Calculated properties

wurtzite MgTe (space group P63mc) / r2SCAN+rVV10 / E_form -1.03 eV per atom; vs experiment: formation enthalpy = -209.3 kJ/mol (wurtzite, 298 K)
FePd5 (space group Cmmm) / OFR2 / maximum on-site magnetic moment 3.43 μ_B / magnetization 0.69 T / absolute value of the spin polarization at EF 47 % / energy of the lowest non-ferromagnetic order relative to the ferromagnetic state 39.7 meV per magnetic atom
MoRhTi3(001) surface (space group Cmcm) / DFT-r2SCAN / work function 4.40 eV
double perovskite Bi2MnNiO6 (space group P2_1/c) / DFT-r2SCAN / maximum on-site magnetic moment 2.61 μ_B / magnetization 0.51 T / energy of the lowest non-ferromagnetic order relative to the ferromagnetic state 4 meV per magnetic atom; vs experiment: Bi2MnNiO6 (monoclinic double perovskite, C2): saturation moment per atom = 0.41 μB (ceramic, 5 K, magnetic hysteresis loop)
CdCuGaS3 (space group I-42d) / r2SCAN+rVV10 / calculated band gap 0.97 eV
NaNbS2 (space group P6_3/mmc) / DFT-r2SCAN / energy to release solid elemental sulfur 2.55 eV per S atom / mass fraction released as S in the first step 26.7 %
In3Pt2(01-11) surface (space group P-3m1) / DFT-r2SCAN / work function 4.21 eV
PtIn5 (space group I4/mcm), no spin / r2SCAN+rVV10 / G-modulus 34.5 GPa / elastic modulus (E) 89.9 GPa
In3GaSb4 (space group P-43m) / r2SCAN+rVV10 / E_form 0.01 eV per atom
BCo3Sn (space group Pm-3m) / r2SCAN+DMFT at 600 K with a fixed double counting / proportion of states on the magnetic ions at the poorer edge of the DMFT band gap, defined as 0 if the gap is absent or set by a broad band 0.00 %
ZrTi2H4 (space group I41/a) / derived from the RPA on formation and cohesion (on r2SCAN's orbitals) / RPA-calculated energy of formation per atom of hydrogen -0.727 eV
BiRbTl2 (space group Fm-3m) / r2SCAN+rVV10 / magnetization M 0.00 Bohr magnetons per atom
B2Dy3Ir7(10-14) surface (space group R-3m) / DFT-r2SCAN / work function 3.72 eV
CoRu7 (space group P-6m2), no spin / DFT-r2SCAN / E_form 0.08 eV per atom
Al2Ga3La3O14Sn (space group P321) / DFT-r2SCAN / G-modulus 50 GPa / elastic modulus (E) 135 GPa
AgLiO2(100) surface (space group P2_1/c) / DFT-r2SCAN (remark: may be polar) / E_surf 1.61 J m⁻²
Bi2FeO6 (space group C2/c) / DFT-HSE06 / calculated direct gap Eg^dir 2.01 eV
MnAu3 (space group P63/mmc) / DFT-r2SCAN / magnetization M 0.00 Bohr magnetons per atom
CdGa2SiAs4 (space group I-42m) / DFT-r2SCAN / G-modulus 41 GPa / elastic modulus (E) 103 GPa
FeMn(111) surface (space group Pmma) / DFT-r2SCAN (remark: perhaps lowered by a distortion) / E_surf 1.68 J m⁻²
Cd3MgTe4 (space group Amm2) / G0W0 with the Wannier-Mott model (from r2SCAN) / energy of the lowest-lying direct excitonic state at the G₀W₀+BSE level 2.10 eV
O6Sc3Ti(111) surface (space group Ia-3) / DFT-r2SCAN / ionization potential (IP) 2.74 eV
GaTi8N4 (space group I4/m) / DFT-r2SCAN / calculated band gap 0.00 eV
trigonal Se (space group P3121), (10-10) surface / r2SCAN+rVV10 / E_surf 0.19 J m⁻²; vs experiment: Se (P3121): mean surface energy = 0.291 J/m² (sessile drop)